Computed values

## B4Fe3Mn (C2/c, no. 15)
r²SCAN results
ΔHf: -0.32 eV/atom